{"compound": "pyrite-type SnO2", "space_group": "Pa-3", "system": "Zn substituting for Sn, 1 in 16", "method": "DD-RSH-CAM", "remark": "doubtful: the run may have ended in a false, metastable or unconverged electronic or spin state", "computed widest DOS gap near the Fermi level E_F [eV]": 1.594, "computed electronic gap between occupied and empty levels [eV]": 0.000, "largest on-site spin moment [μ_B]": 0.331, "experiment": "undoped SnO2 (tetragonal, P42/mnm): band gap = 3.6 eV"}
{"compound": "Fe2Ni5", "space_group": "R-3m", "system": "(11-20) surface, film 4.9 angstroms in thickness", "method": "PBEsol", "workfunction [eV]": 4.47}
{"compound": "Ti4CoNiAl5", "space_group": "Pm", "method": "HSE06", "density of states within about 0.4 eV of the Fermi energy [states/eV per atom]": 0.384}
{"compound": "ordered Cd0.2Hg0.8Se0.4Te0.6", "space_group": "I-4m2", "system": "(100) surface, film 4.5 angstroms in thickness", "method": "PBEsol", "specific surface energy [J m⁻²]": 0.17}
{"compound": "CdHg2Te3", "space_group": "F222", "system": "(110) surface, film 9.0 angstroms in thickness", "method": "PBEsol", "workfunction [eV]": 4.34}
{"compound": "HfGeTe", "space_group": "P4/nmm", "system": "(100) surface, film 7.7 angstroms in thickness", "method": "PBEsol", "density of states within about 0.2 eV of the Fermi energy [states/eV per atom]": 0.295}
{"compound": "delafossite YCuO2", "space_group": "R-3m", "system": "(10-10) surface, film 4.1 angstroms in thickness", "method": "LDA", "remark": "doubtful: it includes the strain energy of another functional's geometry", "specific surface energy [J m⁻²]": 2.18}
{"compound": "Si", "space_group": "Ia-3", "system": "As substituting for Si, 1 in 64", "method": "r2SCAN+rVV10", "substitution energy [eV]": 0.34}
{"compound": "TiCuB", "space_group": "Cmcm", "system": "C substituting for B, 1 in 10", "method": "PBEsol", "density of states within about 0.4 eV of the Fermi energy [states/eV per atom]": 0.295}
{"compound": "Fe2CoB2", "space_group": "P4/mbm", "method": "r2SCAN", "remark": "doubtful; without LO-TO splitting", "highest phonon wavenumber at q = 0 (without LO–TO splitting) [1/cm]": 744}
{"compound": "Mg3Y2Cu", "space_group": "R-3m", "system": "substitutional lutetium on the yttrium site, on 1 of 8 sublattice sites", "method": "HSE06", "substitution energy [eV]": 0.10}
{"compound": "Ni5Ag3", "space_group": "Fmmm", "method": "MACE-MPA-0 (machine-learned potential)", "compression modulus [GPa]": 131}
{"compound": "MgSc5Cu3Ni3", "space_group": "Imm2", "method": "HSE06", "density of states within about 0.4 eV of the Fermi energy [states/eV per atom]": 0.513, "E_mix (ref. MgSc5Cu6 and MgSc5Ni6, both Immm) [meV per atom]": 3.712}
{"compound": "double perovskite Ba2EuSbO6", "system": "substitutional cesium on the barium site, on 1 of 8 sublattice sites", "method": "PBEsol", "substitution energy [eV]": 3.67}
{"compound": "tetragonal PbTiO3", "space_group": "P4mm", "system": "substitutional phosphorus on the lead site, on 1 of 8 sublattice sites", "method": "PBEsol+U", "remark": "doubtful", "total spin moment per cell [μ_B]": 0.000, "largest on-site spin moment [μ_B]": 0.002}
{"compound": "MnFe2Ni3", "space_group": "P4/nmm", "system": "(100) surface, 3.5 Å film", "method": "PBEsol", "remark": "doubtful", "spin polarization near E_F [%]": -56.45}
{"compound": "Mg4PdAl", "system": "(100)-cut slab, ≈10 Å thick, Mg → In substitution at the outermost Mg sites", "method": "HSE06", "workfunction [eV]": 4.00}
{"compound": "Ta8W", "space_group": "I4/mmm", "system": "neutral interstitial oxygen, periodic cell with 27 atoms", "method": "r2SCAN", "largest atomic shift in the host crystal [angstrom]": 0.381}
{"compound": "K2CdSbH", "space_group": "P2_1/m", "system": "(100) surface, film 14.1 angstroms in thickness", "method": "LAK", "remark": "doubtful: it includes the strain energy of another functional's geometry", "specific surface energy [J m⁻²]": 0.18}
{"compound": "Co3Ga2Ge2", "space_group": "Immm", "system": "(100) surface, film 3.9 angstroms in thickness", "method": "PBEsol", "computed E_g [eV]": 0.00}
{"compound": "Nb5Pd4Au", "space_group": "P4/mmm", "system": "(110) surface, film 5.9 angstroms in thickness", "method": "r2SCAN+SOC", "workfunction [eV]": 4.27}
{"compound": "CaPtAuAl2", "space_group": "P4/nmm", "system": "(100) surface, 8.6 Å film", "method": "r2SCAN+SOC", "remark": "doubtful", "density of states within about 0.2 eV of the Fermi energy [states/eV per atom]": 0.525}
{"compound": "TaSeTe", "space_group": "P3m1", "system": "atomically thin sheet, layer number N = 1", "method": "HISS", "remark": "doubtful", "workfunction [eV]": 4.81}
{"compound": "FePd2O6", "system": "substitutional cobalt on the palladium site in a sheet, on 1 of 8 sublattice sites", "method": "PBEsol", "workfunction [eV]": 6.86}
{"compound": "Mo4SSe2Te5", "space_group": "Cm", "system": "Br substituting for Se (site 2 of 2), 1 in 4", "method": "HSE06", "remark": "doubtful: it includes the strain energy of another functional's geometry", "substitution energy [eV]": 1.28}
{"compound": "MgScPd6", "space_group": "P4/mmm", "system": "neutral magnesium-on-palladium antisite (next to 8 Pd and 4 Sc), 32-atom cell, μ_i = μ_i(pure element)", "method": "PBEsol", "E_f [eV]": -0.42}
{"compound": "Zr8Cr3Pt", "space_group": "C222", "method": "optPBE-vdW", "computed E_g [eV]": 0.00}
{"compound": "MgLaY", "space_group": "I4mm", "system": "substitutional indium on the magnesium site, on 1 of 9 sublattice sites", "method": "optB88-vdW", "density of states within about 0.4 eV of the Fermi energy [states/eV per atom]": 1.213}
{"compound": "PbZrO3", "space_group": "R-3", "method": "PBEsol", "remark": "doubtful: it relaxed to a cell whose proportions differ from the given one's by over 8%", "reciprocal of the direction-averaged inverse hole effective mass [m₀]": 1.112}
{"compound": "Ti4Ru", "space_group": "R-3m", "method": "PET-OMat-S (machine-learned potential)", "compression modulus [GPa]": 132}
{"compound": "Y2PdAuAl4", "space_group": "Amm2", "method": "WC", "density of states within about 0.2 eV of the Fermi energy [states/eV per atom]": 0.266}
{"compound": "La4PdZn", "space_group": "P4/mcc", "system": "(101) surface, 9.3 Å film", "method": "vdW-DF2", "density of states within about 0.2 eV of the Fermi energy [states/eV per atom]": 1.393}